* NbMo [C2/m, no. 12]: r2SCAN+SOC average DOS within approximately ±0.2 eV of the Fermi level 0.633 states/eV per atom